Relaxed structures from a DFT study of interstitial F at the coincidence interface of Al-terminated θ-CuAl2(001) with Ti(0001)

They can include metastable forms and reference structures, such as a clean host or a free molecule. Learned potentials proposed many of the starting structures, and made any amorphous part.

A slab (Al60Cu30Ti60, net moment 0.4 μB), relaxed in r2SCAN with the first 33 atoms held:
150
Lattice="6.0007 6.0007 0 -12.0015 6.0007 0 0 0 32.61" pbc="T T F"
Ti -7.492 8.605 13.248
Ti 0.922 6.165 13.272
Ti -0.301 1.353 13.446
Ti -3.84 4.972 13.382
Ti 3.599 5.186 13.503
Ti -0.138 8.637 13.491
Ti -2.746 9.723 13.536
Ti -0.957 4.064 13.693
Ti -9.323 6.45 13.74
Ti -4.796 7.582 13.754
Ti 1.766 3.114 14.02
Ti -6.548 5.341 14.112
Ti -2.065 6.854 14.126
Ti -3.009 1.9 14.181
Ti -5.499 10.45 14.173
Cu -2.578 4.207 15.581
Cu 0.561 7.338 15.555
Cu -8.02 9.751 15.587
Al -4.906 3.702 15.719
Cu -11.01 6.674 15.705
Al -6.831 7.6 15.739
Al 1.985 5.353 15.826
Al -0.518 2.738 15.978
Al -9.131 5.097 15.972
Al 4.624 6.164 15.962
Al -4.099 6.186 16.127
Cu -3.94 8.69 16.074
Al -1.425 8.85 16.081
Al -0.828 5.589 16.41
Cu -6.556 5.29 16.787
Al -9.556 8.259 16.788
Al -5.887 10.033 16.922
Al -3.26 1.994 16.977
Ti 1.284 1.798 6.684
Ti -4.139 3.514 6.707
Ti -7.102 4.234 6.673
Ti 0.603 4.675 6.689
Ti -2.306 5.38 6.684
Ti 5.435 5.899 6.698
Ti 2.489 6.661 6.66
Ti -7.811 7.098 6.719
Ti -3.007 8.279 6.734
Ti -5.914 9.036 6.717
Ti -1.351 2.513 7.007
Ti 3.445 3.716 7.048
Ti -9.74 4.913 7.031
Ti -4.955 6.133 7.1
Ti -0.178 7.325 7.091
Ti -5.811 3.283 8.903
Ti 1.528 3.355 8.926
Ti -1.035 4.426 8.917
Ti 3.793 5.655 8.867
Ti -9.438 6.824 8.927
Ti -3.262 2.201 8.962
Ti -6.878 5.784 8.964
Ti -2.114 6.963 8.968
Ti -4.627 8.054 8.959
Ti -5.654 10.607 8.968
Ti -0.123 1.282 9.244
Ti 1.123 6.029 9.164
Ti -7.284 8.45 9.245
Ti -2.501 9.654 9.214
Ti -3.698 4.855 9.312
Ti -0.302 7.478 10.993
Ti 3.281 3.9 11.062
Ti -9.894 5.058 11.25
Ti -5.107 6.309 11.224
Ti -1.524 2.69 11.259
Ti -6.739 4.159 11.437
Ti 2.897 6.584 11.365
Ti 1.718 1.716 11.47
Ti -4.202 3.038 11.518
Ti 0.662 4.223 11.453
Ti -1.847 5.363 11.464
Ti 5.442 5.452 11.5
Ti -7.75 6.637 11.469
Ti -5.473 8.98 11.466
Ti -2.949 7.865 11.583
Cu 3.398 4.488 17.821
Cu -5.543 7.425 17.824
Cu 0.266 1.408 17.89
Cu -2.716 4.455 17.905
Cu 0.333 7.376 17.902
Cu -2.448 10.141 17.983
Al -9.604 6.313 18.861
Al -7.691 8.318 18.95
Al -1.661 2.409 19.135
Al -4.707 3.424 19.105
Al 1.291 3.475 19.062
Al -3.661 6.418 19.105
Al 2.391 6.408 19.147
Al -4.551 9.359 19.105
Al -6.598 5.391 19.228
Al -0.645 5.373 19.163
Al -1.684 8.232 19.22
Al -6.547 11.336 19.164
Cu 3.378 4.375 20.234
Cu 0.384 1.389 20.256
Cu -8.647 4.409 20.324
Cu -2.673 4.399 20.297
Cu -5.668 7.442 20.277
Cu 0.377 7.394 20.309
Al -9.617 8.375 21.445
Al -3.599 2.358 21.491
Al -6.6 3.445 21.512
Al -0.606 3.459 21.48
Al 1.302 5.345 21.485
Al -10.675 5.37 21.466
Al -4.714 5.375 21.483
Al -1.692 6.447 21.504
Al 4.312 6.445 21.463
Al -7.715 6.472 21.501
Al -3.604 8.347 21.523
Al -6.612 9.448 21.462
Cu 0.347 1.404 22.658
Cu -8.653 4.405 22.708
Cu -2.663 4.414 22.687
Cu 3.351 4.413 22.659
Cu -5.659 7.416 22.694
Cu 0.355 7.403 22.711
Al -1.71 2.351 23.833
Al 1.305 3.451 23.832
Al -7.712 8.369 23.849
Al -6.6 11.352 23.832
Al -4.712 3.465 23.864
Al -6.603 5.369 23.868
Al -0.597 5.351 23.86
Al -9.604 6.466 23.851
Al -3.6 6.474 23.857
Al 2.404 6.452 23.854
Al -1.697 8.359 23.884
Al -4.709 9.466 23.868
Cu 0.348 1.405 25.114
Cu -2.655 4.409 25.134
Cu 3.345 4.41 25.131
Cu -8.657 4.411 25.166
Cu -5.662 7.423 25.155
Cu 0.354 7.406 25.168
Al -3.546 2.315 26.078
Al -6.551 3.514 26.1
Al -0.583 3.47 26.078
Al 1.257 5.298 26.08
Al -4.722 5.353 26.1
Al -7.754 6.512 26.092
Al -1.733 6.476 26.104
Al 4.284 6.478 26.08
Al -9.597 8.346 26.1
Al -3.569 8.315 26.1
Al -6.583 9.51 26.092
Al -4.741 11.337 26.09

A slab (Al60Cu30FTi60, net moment 14.7 μB), relaxed in r2SCAN with the first 33 atoms held:
151
Lattice="6.0007 6.0007 0 -12.0015 6.0007 0 0 0 32.61" pbc="T T F"
Ti -7.492 8.605 13.248
Ti 0.922 6.165 13.272
Ti -0.301 1.353 13.446
Ti -3.84 4.972 13.382
Ti 3.599 5.186 13.503
Ti -0.138 8.637 13.491
Ti -2.746 9.723 13.536
Ti -0.957 4.064 13.693
Ti -9.323 6.45 13.74
Ti -4.796 7.582 13.754
Ti 1.766 3.114 14.02
Ti -6.548 5.341 14.112
Ti -2.065 6.854 14.126
Ti -3.009 1.9 14.181
Ti -5.499 10.45 14.173
Cu -2.578 4.207 15.581
Cu 0.561 7.338 15.555
Cu -8.02 9.751 15.587
Al -4.906 3.702 15.719
Cu -11.01 6.674 15.705
Al -6.831 7.6 15.739
Al 1.985 5.353 15.826
Al -0.518 2.738 15.978
Al -9.131 5.097 15.972
Al 4.624 6.164 15.962
Al -4.099 6.186 16.127
Cu -3.94 8.69 16.074
Al -1.425 8.85 16.081
Al -0.828 5.589 16.41
Cu -6.556 5.29 16.787
Al -9.556 8.259 16.788
Al -5.887 10.033 16.922
Al -3.26 1.994 16.977
Ti 1.292 1.766 6.702
Ti -4.207 3.48 6.729
Ti -7.111 4.21 6.683
Ti 0.59 4.647 6.697
Ti -2.31 5.388 6.723
Ti 5.414 5.862 6.709
Ti 2.499 6.611 6.667
Ti -7.819 7.065 6.729
Ti -3.011 8.26 6.729
Ti -5.901 8.994 6.725
Ti -9.768 4.908 6.949
Ti -1.365 2.507 6.962
Ti 3.438 3.703 6.991
Ti -4.953 6.114 6.997
Ti -0.176 7.308 7.014
Ti -3.256 2.197 8.94
Ti -5.848 3.235 8.899
Ti 1.545 3.351 8.917
Ti -1.047 4.394 8.917
Ti 3.776 5.619 8.872
Ti -6.839 5.79 8.942
Ti -9.449 6.774 8.925
Ti -4.647 7.999 8.943
Ti -2.086 6.979 8.957
Ti -5.63 10.601 8.951
Ti -0.152 1.293 9.223
Ti 1.099 6.032 9.155
Ti -7.314 8.462 9.223
Ti -2.553 9.69 9.177
Ti -3.73 4.869 9.272
Ti -0.311 7.46 11.023
Ti 3.272 3.888 11.082
Ti -1.538 2.677 11.282
Ti -9.908 5.043 11.297
Ti -5.113 6.29 11.253
Ti -6.769 4.152 11.42
Ti 0.648 4.223 11.443
Ti -1.872 5.354 11.449
Ti 2.878 6.579 11.353
Ti -5.496 8.967 11.445
Ti 1.698 1.708 11.461
Ti -4.216 3.047 11.498
Ti 5.43 5.458 11.487
Ti -7.76 6.644 11.45
Ti -2.962 7.872 11.565
Cu 3.397 4.485 17.816
Cu -5.538 7.423 17.826
Cu 0.266 1.408 17.886
Cu -2.712 4.45 17.909
Cu 0.334 7.372 17.905
Cu -2.448 10.14 17.986
Al -9.598 6.311 18.864
Al -7.686 8.31 18.95
Al -1.663 2.403 19.137
Al -4.703 3.417 19.112
Al 1.289 3.475 19.054
Al -3.655 6.414 19.111
Al 2.393 6.409 19.147
Al -4.55 9.358 19.109
Al -6.593 5.386 19.229
Al -0.648 5.374 19.165
Al -1.681 8.232 19.228
Al -6.546 11.335 19.155
Cu 0.389 1.383 20.243
Cu 3.382 4.369 20.221
Cu -8.639 4.398 20.336
Cu -2.669 4.397 20.306
Cu -5.658 7.433 20.286
Cu 0.376 7.388 20.321
Al 4.31 6.446 21.441
Al -9.602 8.358 21.417
Al -3.604 2.361 21.501
Al -6.585 3.445 21.522
Al -0.601 3.453 21.471
Al 1.304 5.34 21.478
Al -10.668 5.359 21.455
Al -4.714 5.361 21.489
Al -1.683 6.438 21.516
Al -7.696 6.453 21.512
Al -3.603 8.346 21.528
Al -6.603 9.438 21.451
Cu 0.356 1.394 22.632
Cu 3.358 4.405 22.632
Cu -8.643 4.404 22.73
Cu -2.655 4.396 22.706
Cu -5.658 7.407 22.712
Cu 0.368 7.396 22.734
Al -1.693 2.33 23.817
Al 1.312 3.441 23.793
Al 2.423 6.436 23.838
Al -9.603 6.466 23.834
Al -3.582 6.471 23.802
Al -1.705 8.333 23.836
Al -7.715 8.365 23.83
Al -6.587 11.338 23.791
Al -4.701 3.46 23.909
Al -0.584 5.336 23.873
Al -6.587 5.358 23.913
Al -4.703 9.457 23.88
Cu 0.356 1.392 25.069
Cu 3.353 4.398 25.083
Cu -8.64 4.421 25.205
Cu -2.646 4.374 25.168
Cu -5.676 7.407 25.188
Cu 0.385 7.402 25.206
Al -3.42 2.186 26.038
Al -7.867 6.624 26.047
Al 2.303 2.442 26.137
Al -6.623 3.417 26.07
Al -0.55 3.437 26.066
Al 1.288 5.273 26.068
Al -4.573 5.476 26.105
Al 4.397 6.361 26.116
Al -1.725 6.47 26.097
Al -3.558 8.303 26.091
Al -6.596 9.514 26.076
Al -4.751 11.343 26.076
F -5.605 4.437 27.234

A slab (Al60Cu30FTi60, net moment 13.8 μB), relaxed in r2SCAN with the first 33 atoms held:
151
Lattice="6.0007 6.0007 0 -12.0015 6.0007 0 0 0 32.61" pbc="T T F"
Ti -7.492 8.605 13.248
Ti 0.922 6.165 13.272
Ti -0.301 1.353 13.446
Ti -3.84 4.972 13.382
Ti 3.599 5.186 13.503
Ti -0.138 8.637 13.491
Ti -2.746 9.723 13.536
Ti -0.957 4.064 13.693
Ti -9.323 6.45 13.74
Ti -4.796 7.582 13.754
Ti 1.766 3.114 14.02
Ti -6.548 5.341 14.112
Ti -2.065 6.854 14.126
Ti -3.009 1.9 14.181
Ti -5.499 10.45 14.173
Cu -2.578 4.207 15.581
Cu 0.561 7.338 15.555
Cu -8.02 9.751 15.587
Al -4.906 3.702 15.719
Cu -11.01 6.674 15.705
Al -6.831 7.6 15.739
Al 1.985 5.353 15.826
Al -0.518 2.738 15.978
Al -9.131 5.097 15.972
Al 4.624 6.164 15.962
Al -4.099 6.186 16.127
Cu -3.94 8.69 16.074
Al -1.425 8.85 16.081
Al -0.828 5.589 16.41
Cu -6.556 5.29 16.787
Al -9.556 8.259 16.788
Al -5.887 10.033 16.922
Al -3.26 1.994 16.977
F -9.44 6.57 5.421
Ti 1.333 1.708 6.649
Ti -7.859 7.066 6.65
Ti -4.208 3.477 6.734
Ti -7.094 4.143 6.731
Ti 0.563 4.621 6.69
Ti -2.309 5.389 6.721
Ti 5.364 5.877 6.745
Ti 2.49 6.594 6.675
Ti -3.052 8.278 6.702
Ti -5.893 8.996 6.713
Ti -9.713 4.969 6.878
Ti -1.342 2.511 6.967
Ti -4.961 6.129 7.005
Ti -0.151 7.315 7.025
Ti 3.437 3.725 7.108
Ti -3.251 2.203 8.934
Ti -5.827 3.242 8.93
Ti 1.509 3.343 8.921
Ti -1.052 4.41 8.924
Ti 3.797 5.652 8.917
Ti -6.86 5.796 8.92
Ti -9.431 6.802 8.945
Ti -2.083 7.005 8.933
Ti -4.635 8.007 8.95
Ti -5.61 10.61 8.926
Ti -0.128 1.295 9.249
Ti 1.113 6.019 9.152
Ti -7.278 8.452 9.225
Ti -2.56 9.697 9.177
Ti -3.725 4.883 9.273
Ti -0.307 7.456 11.017
Ti 3.27 3.89 11.054
Ti -5.118 6.297 11.244
Ti -1.533 2.684 11.276
Ti -9.907 5.047 11.295
Ti -6.767 4.152 11.428
Ti 0.651 4.224 11.447
Ti -7.758 6.64 11.448
Ti 2.882 6.585 11.367
Ti -5.487 8.974 11.45
Ti 1.706 1.714 11.477
Ti -4.214 3.053 11.499
Ti -1.871 5.362 11.454
Ti 5.433 5.454 11.49
Ti -2.959 7.875 11.561
Cu 3.398 4.487 17.821
Cu -5.543 7.425 17.824
Cu 0.266 1.408 17.89
Cu -2.716 4.455 17.905
Cu 0.334 7.374 17.902
Cu -2.449 10.14 17.982
Al -9.604 6.312 18.86
Al -7.692 8.318 18.951
Al -1.66 2.41 19.135
Al -4.707 3.424 19.104
Al 1.291 3.475 19.062
Al -3.661 6.419 19.105
Al 2.392 6.408 19.147
Al -4.552 9.359 19.105
Al -6.598 5.391 19.227
Al -0.645 5.373 19.163
Al -1.683 8.232 19.219
Al -6.548 11.336 19.164
Cu 3.378 4.374 20.234
Cu 0.384 1.389 20.256
Cu -8.647 4.409 20.324
Cu -2.673 4.399 20.296
Cu -5.668 7.442 20.277
Cu 0.377 7.393 20.309
Al -9.617 8.375 21.445
Al -3.599 2.357 21.491
Al -6.6 3.445 21.511
Al -0.606 3.459 21.48
Al 1.302 5.345 21.485
Al -10.675 5.37 21.466
Al -4.714 5.375 21.483
Al -1.692 6.447 21.504
Al 4.312 6.445 21.463
Al -7.715 6.472 21.501
Al -3.604 8.347 21.523
Al -6.612 9.447 21.462
Cu 0.347 1.404 22.657
Cu -8.653 4.405 22.708
Cu -2.663 4.414 22.687
Cu 3.351 4.413 22.66
Cu -5.659 7.416 22.694
Cu 0.355 7.403 22.711
Al -1.71 2.351 23.832
Al 1.306 3.45 23.832
Al -7.712 8.368 23.85
Al -6.6 11.352 23.832
Al -4.712 3.465 23.863
Al -6.603 5.369 23.868
Al -0.597 5.35 23.86
Al -9.604 6.466 23.851
Al -3.6 6.474 23.857
Al 2.404 6.452 23.854
Al -1.697 8.359 23.883
Al -4.709 9.466 23.867
Cu 0.348 1.405 25.114
Cu -2.656 4.409 25.133
Cu 3.345 4.409 25.132
Cu -8.657 4.41 25.166
Cu -5.661 7.422 25.155
Cu 0.354 7.406 25.167
Al -3.547 2.316 26.078
Al -6.551 3.513 26.1
Al -0.584 3.47 26.078
Al 1.256 5.297 26.08
Al -4.722 5.352 26.099
Al -7.754 6.512 26.092
Al -1.733 6.476 26.104
Al 4.283 6.479 26.079
Al -9.597 8.346 26.1
Al -3.569 8.315 26.099
Al -6.582 9.51 26.092
Al -4.741 11.337 26.091
